First-principles data

r2SCAN predicts that KGd(CO3)2 in Pmc21 has an E_f of -2.3 eV per atom. r2SCAN gives Mg3V9O16 in P-4m2, #115 an E_f of -2.7 eV per atom. r2SCAN+rVV10 gives Cs2AuH2 in P4/mnc an E_f of -0.3 eV per atom. r2SCAN gives PbZn6In8Se20 in I-4 an E_f of -0.7 eV per atom. r2SCAN gives Ce2CuGa3 in P6/mmm, #191 an E_f of -0.6 eV per atom. r2SCAN predicts that Ba6Cd2As2S5 in R-3m has an E_f of -1.9 eV per atom. r2SCAN predicts that Ti7Nb2C6Sb2 in C2/m has an E_f of -0.8 eV per atom. r2SCAN gives Ta3Co3GaSb2 in Imm2, #44 an E_f of -0.3 eV per atom. r2SCAN+U gives Ta2MoO6 in P2/m, #10 an E_f of -2.7 eV per atom. r2SCAN gives Zr5CuZn3 in I4mm, #107 an E_f of -0.2 eV per atom. r2SCAN gives NaMgAl3TiSi2O12 in C2, #5 an E_f of -3.1 eV per atom. r2SCAN+rVV10 predicts that GdBi11Ge12Te36 in C2, #5 has an E_f of -0.2 eV per atom. r2SCAN+D4 predicts that Y6GeTe5 in P-3m1, #164 has an E_f of -1.5 eV per atom. r2SCAN gives Fe5Co4Ge in Cmmm an E_f of -0.2 eV per atom. r2SCAN gives Zr8B5AsN4 in P63/mmc, #194 an E_f of -1.3 eV per atom. r2SCAN gives Sc12Hf11WN24 in P-6m2, #187 an E_f of -2.0 eV per atom.